According to PBE0-D3(BJ)//ωB97X-D3(BJ), gaseous Ir(dmae)2⁺ (singlet, cation of: bis(2-dimethylaminoethoxo)iridium) has an E_el(S = 1) − E_el(S = 0) of 0.41 eV.

At the ωB97X-D3(BJ) level, the transition state of the gas-phase ligand exchange Ti(N(CH3)2)4 + BH3 → TiH(N(CH3)2)3 + BH2N(CH3)2 (step 2 of 2 on the singlet surface) shows an unsigned imaginary frequency ν_i of 127 cm-1, a Ti–B bond length (additional bond between the reactants) of 3.18 angstrom, a Mayer bond index of the additional Ti–B bond joining the two reactants of 0.17 and a total Hirshfeld charge of the reactant 1 fragment of 0.24 e.

According to ωB97M-V/SMD//B3LYP-D4, the aqueous cleavage of the Zn-O bond of Zn(OH)(H2O)2-OGa(OH)2(H2O) (a cluster model of an oxide of In, Ga, Zn or Sn, such as IGZO or ITO) by water (model with 3 extra explicit waters, bond hydrolysis in pure water) (remark: this method missed its lab check; the change with temperature is unreliable; the metal has fewer neighbors than in many solids, so may react far more easily than its film; the metal may hold too few waters; ωB97M-V's barriers on metals are below measured ones; forms with a further bridge, which can be much lower, were left out) has a Δ‡G at 80 °C (greatest increase from the reactants or any preceding local minimum) of 35.1 kJ/mol, a decadic logarithm of the Eyring–Polanyi rate per bond in s⁻¹ at 80 °C in neat water of 7.7, a Δ‡G at 160 °C (greatest increase from the reactants or any preceding local minimum) of 50.0 kJ/mol and a decadic logarithm of the Eyring–Polanyi rate per bond in s⁻¹ at 160 °C in neat water of 6.9.

At the r2SCAN+rVV10 level, one HF molecule in amorphous Si28B6P4O75 (BPSG, 3 B : 2 P : 14 Si) (static geometry at the minimum-energy site of one simulation cell, centre 2.52 Å from the closest atom of the guest-free glass, closest contact H···O = 1.61 Å) (remark: the glass is a bond-switching model; for the intact gas, which may also react with the glass) shows a highest harmonic normal-mode frequency of the gas species with the glass network fixed of 3450 cm-1, a 2nd highest harmonic frequency from the guest-only partial Hessian of 760 cm-1, a 3rd highest harmonic vibrational wavenumber of the guest in the rigid glass of 740 cm-1, a 4th largest harmonic wavenumber of the guest species with the host immobilized of 200 cm-1, a 5th largest harmonic wavenumber of the guest species with the host immobilized of 90 cm-1 and a 6th largest harmonic wavenumber of the guest species with the host immobilized of 40 cm-1.